Q: What does LDA give for LiMgPt3Si in R3m?
A: The density of states within about 0.2 eV of the Fermi level is 0.319 states/eV per atom.

Task: estimate the LDA result for RuAl3 in P6_3/mmc.
Answer: density of states within about 0.2 eV of the Fermi level 0.264 states/eV per atom

Task: estimate the PBEsol result for CCrMo in P3m1.
Answer: density of states within about 0.2 eV of the Fermi level 0.678 states/eV per atom

Task: estimate the revTPSS result for SnGe in C2/m (-3.6% biaxial strain in the (010) plane).
Answer: density of states within about 0.2 eV of the Fermi level 0.381 states/eV per atom, energy relative to the unstrained cell 32.52 meV/atom and mean in-plane stress, positive in tension -7.303 GPa

Task: estimate the SOGGA result for NbV2Si6 in C222.
Answer: density of states within about 0.2 eV of the Fermi level 0.505 states/eV per atom

Task: estimate the SCAN+rVV10 result for CaMg2Ir in Cmcm (+1% biaxial strain in the (001) plane).
Answer: density of states within about 0.2 eV of the Fermi level 0.394 states/eV per atom

Task: estimate the HSE06 result for Sc2FeGa4Sn2 in I4/mmm (-0.75% biaxial strain parallel to (001)) (remark: doubtful).
Answer: density of states within about 0.2 eV of the Fermi level 0.195 states/eV per atom

Task: estimate the PBEsol result for TiRu2MoN4 in P-3m1 (at 3 GPa).
Answer: density of states within about 0.2 eV of the Fermi level 0.769 states/eV per atom

Task: estimate the PBEsol result for Mo6AlSi in P4/mmm (on the lattice of Fe6AlSi).
Answer: density of states within about 0.2 eV of the Fermi level 0.645 states/eV per atom, elastic constant C11 604.8 GPa, elastic constant C12 643.3 GPa, elastic constant C13 642.2 GPa, elastic constant C33 605.3 GPa and elastic constant C44 143.7 GPa

Q: What does r2SCAN give for Tl2AsBi in I-42d (+1.2% biaxial strain parallel to (110))?
A: The density of states within about 0.2 eV of the Fermi level is 0.138 states/eV per atom, the energy relative to the unstrained cell is 2.044 meV/atom and the mean in-plane stress, positive in tension is 0.744 GPa.

Q: What does PBEsol give for Ta2Nb2CN3 in Cm (-3% uniaxial strain along [100])?
A: The density of states within about 0.2 eV of the Fermi level is 0.309 states/eV per atom, the energy relative to the unstrained cell is 17.04 meV/atom and the uniaxial stress, positive in tension is -17.14 GPa.

Task: estimate the PBEsol+U+D3(BJ) result for YSc2ZnN in P4/mmm.
Answer: density of states within about 0.2 eV of the Fermi level 0.823 states/eV per atom, shear modulus (Hill average) 75.86 GPa, Young's modulus (Hill average) 185.1 GPa, elastic constant C11 212.9 GPa, elastic constant C12 81.88 GPa and elastic constant C13 39.38 GPa

Task: estimate the BLYP result for NbPd3Au5 in Imm2 (remark: doubtful: the average over energy may be far from the value at the Fermi level itself, and can even change the other way).
Answer: density of states within about 0.2 eV of the Fermi level 0.800 states/eV per atom

Q: What does revTPSS give for Mg6CuGa in Amm2 (remark: doubtful: the k-mesh, or the interpolation on it, may be too coarse)?
A: The density of states within about 0.2 eV of the Fermi level is 0.289 states/eV per atom.

Task: estimate the r2SCAN result for WTi2O6 in P-31m.
Answer: density of states within about 0.2 eV of the Fermi level 0.325 states/eV per atom, spin polarisation near the Fermi level 92.37 % and largest spin moment on one atom 1.002 μB

Q: What does WC give for ZnTiGa2 in P4/mmm?
A: The density of states within about 0.2 eV of the Fermi level is 0.273 states/eV per atom, the mean Fermi velocity is 7.045 10⁵ m/s, the shear modulus (Hill average) is 78.36 GPa, the Young's modulus (Hill average) is 192.7 GPa, the elastic constant C11 is 215.5 GPa and the elastic constant C12 is 67.81 GPa.

Task: estimate the WC result for HfCuIn in P-62m (+1% biaxial strain in the (0001) plane).
Answer: density of states within about 0.2 eV of the Fermi level 0.375 states/eV per atom

Task: estimate the r2SCAN result for TiBi in P2_13 (constrained to the ZrBi lattice).
Answer: density of states within about 0.2 eV of the Fermi level 0.727 states/eV per atom, shear modulus (Hill average) 17.25 GPa, Young's modulus (Hill average) 46.31 GPa, elastic constant C11 87.28 GPa, elastic constant C12 29.66 GPa and elastic constant C44 12.08 GPa

Task: estimate the r2SCAN result for YNiAu4 in F-43m.
Answer: density of states within about 0.2 eV of the Fermi level 0.653 states/eV per atom

Task: estimate the PBEsol result for Ta4Mn in I4/m (constrained to the Ta4Mo lattice).
Answer: density of states within about 0.2 eV of the Fermi level 0.928 states/eV per atom

Task: estimate the r2SCAN result for Zr3Nb2C4 in C2/m.
Answer: density of states within about 0.2 eV of the Fermi level 0.287 states/eV per atom

Q: What does MS1 give for V2PdAu in P4/mmm (constrained to the V2PdCu lattice)?
A: The density of states within about 0.2 eV of the Fermi level is 0.893 states/eV per atom and the mean Fermi velocity is 3.386 10⁵ m/s.

Q: What does PBEsol give for Ti3MoAl2 in P-3m1?
A: The density of states within about 0.2 eV of the Fermi level is 0.453 states/eV per atom.

Q: What does PBEsol give for Nb3W2 in C2/m?
A: The density of states within about 0.2 eV of the Fermi level is 0.738 states/eV per atom, the shear modulus (Hill average) is 62.94 GPa, the Young's modulus (Hill average) is 173.3 GPa, the Poisson's ratio (Hill average) is 0.377, the longitudinal speed of sound in a polycrystal is 4.960 km/s and the transverse speed of sound in a polycrystal is 2.208 km/s.